We ran DFT (PBE) on TaW2N3 (space group P-6m2) and found that its density of states within about 0.2 eV of the Fermi level is 0.403 states/eV per atom.
We ran MACE-MPA-0 (machine-learned potential) on Fe5 O8 Zn1 (space group F-43m) (+1% axial strain along [111] at fixed cross-section) (remark: not the ground state) and found that its energy relative to the unstrained cell is 0.897 meV/atom and its uniaxial stress, positive in tension is 2.501 GPa.
We ran RPBE on ZrSi2O6 (space group C2) (+2% uniaxial strain along [100]) and found that its volume is 16.5 Å³ per atom.
We ran DFT-LDA on Ba3 O9 Sr1 Ta2 (space group P-3m1) (-4.5% (0001) biaxial strain) and found that its energy relative to the unstrained cell is 41.03 meV/atom and its mean in-plane stress, positive in tension is -10.39 GPa.
When Mo3 Ti2 V3 (space group Pmm2) is calculated with r2SCAN meta-GGA, the density of states within about 0.2 eV of the Fermi level is 1.142 states/eV per atom.
We ran GFN1-xTB (tight binding) on ordered Sn0.25Ge0.75 (space group P-4m2) (P-4m2 atomic arrangement) and found that its volume is 26.1 Å³ per atom.
When ordered Si0.25Ge0.75O2 (space group C2) (-1.6% (010) biaxial strain) is calculated with DFT (PBE), the volume is 15.1 Å³ per atom.
We ran DFT (PBEsol) on C2 V1 W1 Zr1 (space group R3m) (-1.2% (0001) biaxial strain) and found that its density of states within about 0.2 eV of the Fermi level is 0.363 states/eV per atom, its energy relative to the unstrained cell is 4.650 meV/atom and its mean in-plane stress, positive in tension is -5.080 GPa.
We ran GLLB-SC on ordered In0.25Ga0.25Al0.5P (space group Pm) (+1.5% strain applied along the [010] axis) and found that its computed smallest direct gap is 2.473 eV.
When C3 Ge1 Si2 (space group P3m1) is calculated with MACE-MPA-0 (machine-learned potential) (remark: doubtful: it includes the strain energy of another functional's geometry), the formation energy is 0.78 eV per atom.
When As4 La1 Mg4 Rb1 (space group P2/m) is calculated with MACE-MPA-0 (machine-learned potential), the bulk modulus is 48 GPa.
When ordered Sc0.5In0.5N (space group P3m1) ((0001)-plane biaxial strain: +3.6%, cell clamped out of plane) is calculated with MACE-MPA-0 (machine-learned potential), the energy relative to the unstrained cell is 31.76 meV/atom and the mean in-plane stress, positive in tension is 8.556 GPa.